Computed values

r2SCAN run on Er5Ga3 contact on AlN(0001) finished: interfacial energy σ = 1.28 J/m²
r2SCAN run on CrB contact on AlN(10-10) finished: interfacial energy σ = 3.57 J/m²
r2SCAN run on ZrPd3 contact on AlGaAs2(001) finished: interfacial energy σ = 1.11 J/m²
r2SCAN run on C49-TiSi2 on c-BN(110) finished: interfacial energy σ = 3.42 J/m²
r2SCAN run on Os contact on InGaAs2(110) finished: interfacial energy σ = 1.49 J/m²
r2SCAN run on Ti5Si3 contact on AlGaN2(10-10) finished: interfacial energy σ = 0.99 J/m²
r2SCAN run on YB2 contact on 6H-SiC(000-1) finished: interfacial energy σ = 1.45 J/m²
r2SCAN run on Zr2Si contact on 4H-SiC(0001) finished: interfacial energy σ = 1.50 J/m²
r2SCAN run on ErGa2 contact on AlGaN2(000-1) finished: interfacial energy σ = 0.85 J/m²
r2SCAN run on V2B3 contact on CdS(0001) finished: interfacial energy σ = 1.67 J/m²
r2SCAN run on La2Ni3 contact on InGaP2(110) finished: interfacial energy σ = -2.14 J/m²
r2SCAN run on VRh on AlGaN2(000-1) finished: interfacial energy σ = 0.22 J/m²